Calculated properties

Task: estimate the LDA result for ordered Mg0.5Hg0.5S (space group #8) (remark: doubtful: it includes the strain energy of another functional's geometry).
Answer: formation energy from the elements -0.87 eV per atom

Task: estimate the r²SCAN result for Co11Pb3Si2 (space group #123) (remark: doubtful).
Answer: mL (most magnetic element) 0.048 μB

Task: estimate the HSE result for platinum-site zinc in Pt4Ag5 (space group #139) (1-in-12 replacement) (remark: doubtful).
Answer: ΔE_sub -1.19 eV

Q: What does HSE give for Al4B4N7P (space group Pm)?
A: The DOS within ~0.4 eV of EF is 0.075 states/eV per atom.

Task: estimate the r²SCAN result for a neutral arsenic-on-phosphorus antisite (site 2 of 2) in Ga4NP2As (space group #6) (32-atom simulation cell, with respect to the elemental phases).
Answer: energy of formation 0.26 eV

Task: estimate the HSE result for TaV5Nb (space group #2).
Answer: computed E_gap 0.00 eV

Task: estimate the r²SCAN result for a neutral silver vacancy (14-fold site) in Mg4Au2Ag3 (space group #164) (simulation box of 36 atoms) (remark: doubtful: the result may have an error that comes from the set-up or the analysis).
Answer: average outward breathing displacement of the defect's nearest neighbours -0.073 Å

Q: What does optB88-vdW give for Mn substituting for Cd in Cd2GeAs4 (space group Pnma) (1 in 8) (remark: doubtful: the moment doesn't fit the electron count, so bands are partly filled on this k-mesh)?
A: The net μ_spin per cell is 4.892 μB and the largest on-site spin moment is 4.393 μB.

Task: estimate the PET-OMat-S (machine-learned potential) result for a neutral lanthanum-on-calcium antisite (site 1 of 2) in Ca3LaSn12 (space group #123) (32-atom simulation cell, with respect to the elemental phases).
Answer: energy of formation -0.80 eV

Task: estimate the TASK result for the (100) HfPt2Si2 surface (space group #139) (7.9 Å thin film).
Answer: DOS within ~0.2 eV of EF 0.383 states/eV per atom

Q: What does GAM give for ordered Cd0.8Zn0.2Te (space group #82)?
A: The directionally averaged hole effective mass (harmonic mean) is 0.175 m₀.

Q: What does OFR2 give for La2Zn7Ga (space group #115)?
A: The DOS within ~0.4 eV of EF is 0.566 states/eV per atom.

Task: estimate the HSE result for the (110) Sc5NiAg4 surface (space group #123) (6.9 Å thin film).
Answer: electron work function 3.42 eV

Task: estimate the GGA-PBEsol result for ordered HgAl1.5Ga0.5Se2Te2 (space group #5).
Answer: directionally averaged hole effective mass (harmonic mean) 0.226 m₀ and energy of mixing ΔE_mix (reference states: HgGa2Se2Te2 and HgAl2Se2Te2, both in space group C2) 0.037 meV atom⁻¹

Q: What does HSE give for a neutral aluminum-on-hafnium antisite in Hf3RhCoCuAl3 (space group #174) (simulation box of 27 atoms)?
A: The DOS within ~0.4 eV of EF is 0.289 states/eV per atom.

Q: What does r²SCAN give for Au2Ag (space group #63)?
A: The formation energy from the elements is -0.07 eV per atom.